DFT results

| formula | symmetry | system | theory | remark | average electron effective mass [m0] |
|---|---|---|---|---|---|
| monoclinic Ge3SeS5 | C2 | - | GLLB-SC | - | 0.47 |
| monoclinic Ta3SbN4O4 | Cm | - | r2SCAN | doubtful | 0.97 |
| orthorhombic ordered WS1.5Te0.5 | Pmc21 | 2D slab, 2 layers | PBE+D3(BJ) | doubtful | 0.52 |
| rhombohedral GeCrTe3 | R-3 | 2D slab, 2 layers | LDA | - | 0.70 |
| Lu2AlGaO6 | R3 | - | LDA | - | 0.37 |
| monoclinic ordered Sn0.25Si0.75O2 | C2 | - | PBEsol | - | 0.75 |
| rhombohedral ordered Cs0.5K0.5GeI3 | R3m | - | PBEsol | - | 0.20 |
| rhombohedral Rb2PtCl3Br3 | R3m | - | r²SCAN+D3(BJ) | - | 0.73 |
| fluorite-type SrF2 | - | - | r2SCAN | - | 0.53 |
| rhombohedral GaVC2 | R3m | - | LDA | - | 0.56 |
| monoclinic Y2Lu2S3O3 | C2 | - | PBE | doubtful | 1.61 |
| CsRb5O6 | Imm2 | - | PBEsol | - | 0.64 |
| LiH | Fm-3m | - | PBE | - | 0.29 |
| 3R-WS2 | - | 2D slab, 4 layers | r²SCAN+rVV10 | doubtful | 0.30 |
| trigonal SiSSe | P3m1 | - | PBEsol+D3(BJ) | - | 0.33 |
| trigonal In3Al2GaP3As3 | P31m | - | PBE | - | 0.06 |